Simulation summary

With optB88-vdW on rev-vdW-DF2 geometries, we obtain for an ordered monolayer of the amine C4H11N (R-NH2 → RNH2*, R = butyl) on pristine RuAl(110) (areal density 5.32 nm⁻², 2-molecule supercell) (remark: not checked against measurements; r2SCAN+rVV10's magnetism here may be an artefact; noisy by about 0.05 eV) a work function of the uncoated surface of 4.91 eV.
With optB88-vdW on rev-vdW-DF2 geometries, we obtain for an ordered monolayer of the carboxylic acid C12H25NO2 (R-COOH → RCOO* + ½ H2, R = 11-aminoundecyl) on adsorbate-free Ru(0001) surface (areal density 4.54 nm⁻², 2-molecule supercell) (remark: not checked against measurements; noisy by about 0.05 eV) a work function of the uncoated surface of 5.32 eV.
Calculations on an ordered monolayer of the phosphonic acid C12H27O3P (R-PO(OH)2 → RPO3H* + H*, R = dodecyl, H* on a surface anion) on pristine RuO2(110) (areal density 2.55 nm⁻², 1-molecule supercell) with rev-vdW-DF2 (remark: not checked against measurements; r2SCAN+rVV10's magnetism here may be an artefact) yield a work function of the uncoated surface of 5.69 eV.
Calculations on an ordered monolayer of the phosphonic acid C4H11O3P (R-PO(OH)2 → RPO3H* + ½ H2, R = butyl) on pristine NiAl(110) (areal density 4.33 nm⁻², 1-molecule supercell) with optB88-vdW on rev-vdW-DF2 geometries (remark: not checked against measurements; noisy by about 0.05 eV) yield a work function of the uncoated surface of 4.91 eV.
Calculations on an ordered monolayer of the thiol C8H18S (R-SH → RS* + ½ H2, R = octyl) on adsorbate-free Cu(110) surface (areal density 4.46 nm⁻², 2-molecule supercell) with r2SCAN+rVV10 on rev-vdW-DF2 geometries (remark: not checked against measurements) yield a work function of the uncoated surface of 4.55 eV.
With BEEF-vdW on rev-vdW-DF2 geometries, we obtain for an ordered monolayer of the carboxylic acid C7H5F9O2 (R-COOH → RCOO* + ½ H2, R = 1H,1H,2H,2H-perfluorohexyl) on adsorbate-free Mo(110) surface (areal density 2.86 nm⁻², 1-molecule supercell) (remark: not checked against measurements) a work function of the uncoated surface of 4.79 eV.
Calculations on an ordered monolayer of the carboxylic acid C13H26O2 (R-COOH → RCOO* + ½ H2, R = dodecyl) on bare Ti(0001) (3.85 molecules per nm², 2 per cell) with BEEF-vdW on rev-vdW-DF2 geometries (remark: not checked against measurements; r2SCAN+rVV10's magnetism here may be an artefact) yield a work function of the uncoated surface of 4.53 eV.
With optB88-vdW on rev-vdW-DF2 geometries, we obtain for an ordered monolayer of the phosphonic acid C10H6F17O3P (R-PO(OH)2 → RPO3H* + ½ H2, R = 1H,1H,2H,2H-perfluorodecyl) on adsorbate-free Co(0001) surface (areal density 3.81 nm⁻², 2-molecule supercell) (remark: not checked against measurements; noisy by about 0.05 eV) a work function of the uncoated surface of 5.24 eV.
Calculations on an ordered monolayer of the sulfonic acid C8H18O3S (R-SO3H → RSO3* + ½ H2, R = octyl) on adsorbate-free Ir(111) surface (areal density 3.93 nm⁻², 1-molecule supercell) with BEEF-vdW on rev-vdW-DF2 geometries (remark: not checked against measurements) yield a work function of the uncoated surface of 5.71 eV.
Calculations on an ordered monolayer of the carboxylic acid C13H26O2 (R-COOH → RCOO* + ½ H2, R = dodecyl) on bare β-Mo2N(001) (3.69 molecules per nm², 2 per cell) with rev-vdW-DF2 (remark: not checked against measurements; r2SCAN+rVV10's magnetism here may be an artefact) yield a work function of the uncoated surface of 4.14 eV.
Calculations on an ordered monolayer of the thiol C10H5F17S (R-SH → RS* + ½ H2, R = 1H,1H,2H,2H-perfluorodecyl) on adsorbate-free Ni(111) surface (areal density 2.75 nm⁻², 1-molecule supercell) with optB88-vdW on rev-vdW-DF2 geometries (remark: not checked against measurements; noisy by about 0.05 eV) yield a work function of the uncoated surface of 5.38 eV.
With BEEF-vdW on rev-vdW-DF2 geometries, we obtain for an ordered monolayer of the thiol C12H26S (R-SH → RS* + ½ H2, R = dodecyl) on adsorbate-free Al(111) surface (areal density 4.84 nm⁻², 1-molecule supercell) (remark: not checked against measurements) a work function of the uncoated surface of 4.32 eV.
Calculations on an ordered monolayer of the thiol C11H24OS (R-SH → RS* + ½ H2, R = 11-hydroxyundecyl) on bare Ag(111) (4.63 molecules per nm², 1 per cell) with rev-vdW-DF2 (remark: not checked against measurements) yield a work function of the uncoated surface of 4.77 eV.